Computed values

Task: estimate the transition-state theory on r²SCAN+rVV10 (no better than guessing on published processes) result for the initial uptake of bis(cyclopentadienyl)ruthenium with no inhibitor on bare Ru(0001) versus β-Si3N4(0001) with 6.0 Cl and 6.0 NH per nm² (precursor supplied at 10 Pa) (remark: this method missed its lab check on sticking probabilities; first steps on ideal surfaces, not a film's selectivity; this approach missed its lab check on selectivity; uptake on Ru(0001) may be too high; uptake on chlorinated Si3N4 may be too high).
Answer: log10 of the uptake rate on Ru(0001) over that on chlorinated Si3N4 at 150 °C 55.8, log10 of the uptake rate on Ru(0001) over that on chlorinated Si3N4 at 250 °C 45.9 and log10 of the uptake rate on Ru(0001) over that on chlorinated Si3N4 at 350 °C 39.0